Calculated properties

Formula & Functional & Remark & Result \\
\hline
Pmc21 AlInN2(100) [wurtzite (11-20)] on F-43m SiGe(110) & r²SCAN+rVV10 with HSE06 band edges & - & valence band discontinuity ΔEv (positive if higher in AlInN2) -1.62 eV; conduction band discontinuity ΔEc (positive if higher in AlInN2) -0.116 eV \\
film of RhTe (10-10) on BeS (110) & r²SCAN+rVV10 & this method failed a lab check: work of separation & work of separation 0.215 J m⁻² \\
LiF (100) on a La2O2S (01-11) substrate & r²SCAN+rVV10 with HSE06 band edges & - & valence band discontinuity ΔEv (positive if higher in LiF) -4.01 eV; conduction band discontinuity ΔEc (positive if higher in LiF) 3.75 eV \\
I4/mmm In(110) on P4/nmm BiOF(001) & r²SCAN+rVV10 with HSE06 band edges & this method failed a lab check: a barrier's change between two metals on one substrate & n-type Schottky barrier 0.566 eV; p-type Schottky barrier 3.64 eV \\